First-principles data

DFT (r2SCAN) predicts that the (10-10) surface of Hf3Cu4Si2 (P-62m) (10.8 Å film) has an E_surf of 2.37 J/m².

DFT (r2SCAN) gives a neutral Cs vacancy in CsNa2CuO2 (I4/mmm) (30-atom cell) a total spin magnetic moment of the cell of 1 Bohr magnetons and a largest on-site spin moment of 0.103 Bohr magnetons.

DD-r²SCANH gives HPbSeBr (C2/m) a computed widest gap in the density of states around EF of 2.861 eV and a computed ε(lowest unoccupied) − ε(highest occupied) of 2.861 eV.

optPBE-vdW predicts that the (110) surface of Ni2CuAl (Pmmm) (10.3 Å film) has a density of states within about 0.2 eV of the Fermi energy of 0.445 states/eV per atom.

r²SCAN+SOC predicts that neutral B in an interstitial position (B_{i}) in TaNiP (Pnma) (periodic cell with 24 atoms) has a density of states within about 0.4 eV of the Fermi energy of 0.341 states/eV per atom.

hybrid DFT (HSE06) gives Rb2GeClBr3 (Immm) an average volume per atom of 35.9 Å³ per atom.

HISS gives the CsSnS3(110) surface (P-1) (10.8 Å thick) an E_vac − E_VBM of 6.27 eV.

DFT (r2SCAN) predicts that the La3Ni2Ge2(010) surface (Immm) (8.6 Å thick) has an average nearest-neighbor distance of 2.629 Å, a slab thickness d between the centres of the outermost atoms of 6.969 Å and a minimum interatomic distance of 2.355 Å.

DFT (r2SCAN) predicts that a substitutional Pt impurity at the Fe site (Pt_{Fe}) in L12 Fe3Ga (Pm-3m) (with 16.7% platinum) has an average nearest-neighbor distance at the 12-coordinate dopant site of 2.627 Å and a change in average atomic volume of 6.041 %.

DFT (r2SCAN) gives MgPt4Zn3 (I4/mmm) an a-axis length of 4.073 Å and a c of 13.92 Å.

PET-OMAD-S (machine-learned potential) predicts that Ca4GeTe4Se (I4) has an average volume per atom of 29.5 Å³ per atom.

vdW-DF-cx predicts that a substitutional La impurity at the Ti site (La_{Ti}) in δ′-Ti2N (1/20 substitution) has a density of states within about 0.4 eV of the Fermi energy of 0.591 states/eV per atom.

DSH predicts that a neutral O vacancy defect (Vac_{O}) (site 3 of 4) in Rb4CuSi2O7 (P-1) (periodic cell with 28 atoms) has a computed widest gap in the density of states around EF of 4.324 eV, a computed ε(lowest unoccupied) − ε(highest occupied) of 4.324 eV, a total spin magnetic moment of the cell of 2 Bohr magnetons and a largest on-site spin moment of 0.868 Bohr magnetons.

BLYP gives the (100) surface of Pt4Si (P4/nmm) (7.9 Å film) a work function φ of 4.87 eV.

r²SCAN+rVV10 predicts that the (001) surface of BiGaO3 (P21/c) (3.8 Å film) has an electron affinity χ of 2.42 eV.

MACE-MPA-0 (machine-learned potential) gives μ-phase Ta7Ni6 a Voigt–Reuss–Hill shear modulus of 80.42 GPa, a modulus of elasticity (Hill average) of 214.6 GPa, an elastic stiffness c11 of 335.2 GPa, an elastic stiffness c12 of 161.3 GPa, an elastic stiffness c13 of 151.8 GPa and an elastic stiffness c33 of 345.8 GPa.

r²SCAN+SOC predicts that the (010) surface of Ca2Pd2Ge (C2/c) (11.2 Å film) has a work function φ of 3.36 eV.

hybrid DFT (HSE06) predicts that the (11-20) surface of Mg6Pd2Zn (P-3m1) (6.9 Å film) has a density of states within about 0.2 eV of the Fermi energy of 0.381 states/eV per atom.

DFT (r2SCAN) predicts that the (100) surface of AcZnPO (P4/nmm) (18.3 Å film) has an E_vac − E_VBM of 3.79 eV.

DFT (r2SCAN) predicts that a neutral Te-on-S antisite defect (Te_{S}) in La8AsTe4S3 (R-3m) (periodic cell with 32 atoms) has a mean radial displacement of the defect's first coordination shell (positive outward) of 0.190 Å and a max. displacement of host atoms of 0.193 Å.

r²SCAN+rVV10 predicts that the CoPtNi2Si5(11-20) surface (P3m1) (7.5 Å thick) has an E_surf of 1.82 J/m².

hybrid DFT (HSE06) gives CaCu2O3 (Pmmn) a density of states within about 0.4 eV of the Fermi energy of 0.200 states/eV per atom.

PET-OMat-S (machine-learned potential) predicts that a neutral Fe vacancy in Hf2FeIr2CuGa2 (P-4m2) (32-atom cell, from the pure elements) has a defect formation enthalpy ΔHf of -0.02 eV.

DFT (r2SCAN) predicts that the cubic K2IrBr6(111) surface (17.6 Å thick) has a density of states within about 0.2 eV of the Fermi energy of 0.965 states/eV per atom.